DFT results

compound; symmetry; method; density ρ [g/cm3]; decomposition energy (negative if stable) [meV/atom]; atomization energy per atom [eV atom⁻¹]
Ga₄Al₂O₉; C2/m; r2SCAN+rVV10; 5.29; 5; 5.57
Sn₂GeO₆; P4₂/mnm; r2SCAN+rVV10; 6.79; 27; 5.03